First-principles data

F_O in a-InGaZnO4, original O-site coordination: 1 Zn + 3 In at 1.91, 2.09, 2.18 and 2.27 Å, respectively; r2SCAN (remark: a learned potential made the glass; not checked against measurements; one site in one model); Fermi level, counted upwards from the conduction band minimum, at which the ion takes two electrons and parts into a neutral O vacancy and a distant ion (charge +1): 0.45 eV
Cl on O's site in amorphous In-Ga-Zn oxide (In:Ga:Zn = 2:1:2), at an O site originally bonded to Ga at 1.80 Å, Zn at 1.96 Å, In at 2.10 Å; HSE06 (remark: a learned potential made the glass; not checked against measurements; one site in one model); Fermi level, counted upwards from the conduction band minimum, at which the ion takes two electrons and parts into a neutral O vacancy and a distant ion (charge +1): 0.47 eV
one F atom replacing one O atom in amorphous In-Ga-Zn oxide (In:Ga:Zn atomic ratio 2:1:1), O site, original bond lengths 1.84 Å (Ga), 1.86 Å (Zn), 2.14 Å (In); HISS (remark: a learned potential made the glass; not checked against measurements; one site in one model; includes a lasting rearrangement of the glass); Fermi level, counted upwards from the conduction band minimum, at which the ion takes two electrons and parts into a neutral O vacancy and a distant ion (charge +1): 0.37 eV